Task: estimate the HSE06 result for a (10-10)-oriented surface of rhombohedral trinickel diselenide [R32] (10.3 Å thick layer).
Answer: calculated energy band gap 0.00 eV

Q: What does r2SCAN give for a (11-20)-oriented surface of Au1 C1 Mn2 [R-3m] (7.2 Å thick layer) (remark: doubtful)?
A: The surface energy is 1.84 J m-2.

Task: estimate the r2SCAN result for As4 Co1 Fe1 [P2/m].
Answer: spin polarization near E_F 14.29 % and largest atomic spin magnetic moment 0.664 μB

Q: What does HSE12s give for Si-site Ga (Ga_Si) (9-fold site) in Ba1 Rh6 Si4 [P-6m2] (substitution level 1/12)?
A: The DOS within ~0.4 eV of E_F is 0.276 states/eV per atom.